Calculated properties

We ran HSE06 on Ca2I2Te (P-3m1) and found that its calculated bandgap is 3.34 eV.
We ran HSE06 on HoNaO2 (R3m) (remark: 4f levels left out) and found that its calculated bandgap is 5.55 eV.
When Cl4CuY (Pc) is calculated with HSE06, the calculated bandgap is 4.13 eV.
When Mg2Pb (Fm-3m) is calculated with HSE06, the calculated bandgap is 0.23 eV.